{"compound": "missing O atom with H added, near the boundary of amorphous Al2O3 on amorphous InGa3Zn2O8", "system": "4.9 Å into the amorphous InGa3Zn2O8 from interface 1", "method": "TASK", "remark": "one site in one model; the glass itself may hold the carrier; the passivant doesn't stay bonded at the defect; includes a wider rearrangement of the stack; its depth differs with its charge; the same calculation in HSE06 missed its lab check", "(+3/+1) charge transition level above the VBM of amorphous InGa3Zn2O8 [eV]": 2.00}
{"compound": "missing O atom near the interface of amorphous HfO2 with amorphous InGa3Zn2O8", "system": "0.1 Å into the amorphous HfO2 from interface 2", "method": "r2SCAN", "remark": "one site in one model; one charge is only metastable; the defect moves or rebonds away from this site; a lower structure may be missing; the same calculation in HSE06 missed its lab check", "(+2/+1) charge transition level above the VBM of amorphous InGa3Zn2O8 [eV]": 3.52, "(+2/0) charge transition level above the VBM of amorphous InGa3Zn2O8 [eV]": 2.63}